Simulation summary

We ran PBE on a neutral Hf vacancy in HfTi2N3 (space group P-3m1) (24-atom cell) and found that its average outward displacement of the defect's nearest neighbors is 0.071 Å and its largest host-atom relaxation distance is 0.106 Å.

When a (010)-oriented surface of MgCd₂ZnTe₄ (space group #8) (4.6 Å thick layer) is calculated with PBE, the electron affinity χ is 3.33 eV.

We ran LDA (VWN) on a sheet of SnCuO2 (space group P4mm) (3 layers) (remark: doubtful: the k-mesh, or the interpolation on it, may be too coarse) and found that its mean density of states in a window of roughly ±0.2 eV centred on EF is 0.395 states/eV per atom.

We ran PBE on a (010)-oriented surface of TiVO₄ (space group #65) (9.9 Å thick layer) and found that its work function Φ is 5.34 eV.

We ran PBEsol on a (010)-oriented surface of In₃Ga₃Sb₂As₄ (space group #8) (19.2 Å thick layer) and found that its surface energy σ is 0.57 J/m^2.

We ran HSE06@PBE on a (100)-oriented surface of KAlF₄ (space group #119) (14.6 Å thick layer) and found that its electron affinity χ is 2.43 eV.

We ran WC on the (100) surface of PtNiGe2 (space group Pmn21) (3.6 Å film) and found that its mean density of states in a window of roughly ±0.2 eV centred on EF is 0.501 states/eV per atom.

When Si₃C₂Sn (space group #156) is calculated with SevenNet-0 (machine-learned potential), the incompressibility is 71 GPa.

We ran PBE on Be substituting for Al (next to 4 As) in Al3As2Sb (space group P3m1) (3.7% Be) and found that its calculated max. energy gap near EF is 0.678 eV and its calculated energy separation between the highest filled and lowest empty states is 0.000 eV.

When Pb(Ga) in InGaSe₂ (space group #160) (x_Pb = 14.3%) is calculated with PBE+D3(BJ) (remark: doubtful: the moment doesn't fit the electron count, so bands are partly filled on this k-mesh), the cell spin magnetic moment is 0.549 μ_B and the maximum site-projected spin moment is 0.063 μ_B.

We ran PBE on neutral V(Ti) in rhombohedral BaTiO₃ (biaxially strained by +1.2% in the (0001) plane, cell of 35 atoms) and found that its average outward displacement of the defect's nearest neighbors is 0.346 Å and its largest host-atom relaxation distance is 0.360 Å.

When Pd₂AgSn₂ (space group #156) is calculated with PET-OMat-S (machine-learned potential), the formation enthalpy is -0.37 eV/atom.

When IrSbS (space group #31) is calculated with LDA, the lattice constant a is 3.837 Å, the b-axis length is 4.890 Å, the c is 6.008 Å, the crystal density is 10.19 g cm⁻³, the ⟨dNN⟩ is 2.440 Å and the shortest interatomic distance d_min is 2.394 Å. As measured, IrSbS (tolovkite, P213) has a density of 10.5 g/cm³.

We ran PBEsol on the (0001) surface of Pt2Ga3 (space group P-3m1) (5.2 Å film) and found that its work function Φ is 4.63 eV.

We ran PET-OMat-S (machine-learned potential) on a (110)-oriented surface of MnFePdSi (space group #216) (4.1 Å thick layer) and found that its surface energy σ is 1.44 J/m^2.

We ran PET-OMAD-S (machine-learned potential) on a (11-20)-oriented surface of NbGeCSi (space group #156) (5.5 Å thick layer) and found that its surface energy σ is 1.34 J/m^2.